{"compound": "CaRh3InGe", "space_group": "P-6m2, No. 187", "method": "HSE06 hybrid DFT", "bulk modulus [GPa]": 126}
{"compound": "La2NiO2", "space_group": "I4/mmm, No. 139", "method": "r2SCAN meta-GGA", "remark": "doubtful: the cell's symmetry or starting geometry may have kept it from a lower structure", "lowest optical phonon at the zone centre (negative if imaginary) [cm⁻¹]": 97.71}
{"compound": "TaAlCu4", "space_group": "F-43m, No. 216", "method": "r2SCAN+rVV10", "volume [Å³ per atom]": 12.9}
{"compound": "CuInGeS4", "space_group": "I-4, No. 82", "method": "DFT-LDA", "energy of formation [eV per atom]": -0.52}
{"compound": "ordered Cd0.5Hg0.5Se0.5Te0.5", "space_group": "R3m, No. 160", "system": "+3% biaxial strain in the (0001) plane", "method": "SevenNet-l3i5+D3(BJ) (machine-learned potential)", "lowest optical phonon at the zone centre (negative if imaginary) [cm⁻¹]": 18.84}
{"compound": "AlB4As5", "space_group": "R3m, No. 160", "method": "PET-MAD-S 1.6 (machine-learned potential)", "energy of formation [eV per atom]": -0.06}
{"compound": "MgBe2SeS2", "space_group": "Cc, No. 9", "system": "+1.2% uniaxial strain along [001]", "method": "HSE06 hybrid DFT", "computed smallest direct gap [eV]": 3.981, "energy relative to the unstrained cell [meV/atom]": 0.823, "uniaxial stress, positive in tension [GPa]": 1.243}
{"compound": "CaBr4", "space_group": "P-1, No. 2", "method": "r2SCAN meta-GGA", "density [g/cm³]": 3.740, "mean distance to the nearest neighbour [Å]": 2.699, "lattice constant a [Å]": 5.633, "lattice constant b [Å]": 7.916, "lattice constant c [Å]": 8.169, "mean distance from Br to its nearest neighbour [Å]": 2.643}
{"compound": "CsMgBeCl5", "space_group": "P1", "method": "DFT (PBEsol)", "mean distance from Mg to its 4 nearest neighbours [Å]": 2.348}
{"compound": "ordered YScSe1.5S0.5", "space_group": "Pm, No. 6", "system": "-1% biaxial strain in the (001) plane", "method": "r2SCAN meta-GGA", "remark": "without LO-TO splitting", "top optical phonon [cm⁻¹]": 328}
{"compound": "ordered Ba0.5Sr0.5O2", "space_group": "Cmmm, No. 65", "system": "-1% biaxial strain in the (100) plane", "method": "r2SCAN+D4", "energy relative to the unstrained cell [meV/atom]": 1.713, "mean in-plane stress, positive in tension [GPa]": -1.859}
{"compound": "AgCoSeS", "space_group": "Cm, No. 8", "method": "r2SCAN meta-GGA", "density [g/cm³]": 6.219, "mean distance to the nearest neighbour [Å]": 2.308, "lattice constant a [Å]": 5.953, "lattice constant b [Å]": 10.30, "lattice constant c [Å]": 7.524, "β of the conventional cell [°]": 105.3}
{"compound": "TaV2N3", "space_group": "R32, No. 155", "method": "DFT (PBEsol)", "remark": "without LO-TO splitting", "top optical phonon [cm⁻¹]": 681}
{"compound": "RhNiCuAl3", "space_group": "Amm2, No. 38", "method": "HSEsol", "density of states within about 0.2 eV of the Fermi level [states/eV per atom]": 0.256}
{"compound": "Sr2CaSnTe2Se2", "space_group": "P2/m, No. 10", "system": "+3.6% shear strain between [001] and [010]", "method": "MACE-MPA-0 (machine-learned potential)", "energy relative to the unstrained cell [meV/atom]": 3.073, "shear stress [GPa]": 0.838}
{"compound": "Mg2LaAg", "space_group": "F-43m, No. 216", "method": "PET-OMAD-S (machine-learned potential)", "lowest optical phonon at the zone centre (negative if imaginary) [cm⁻¹]": 80.08}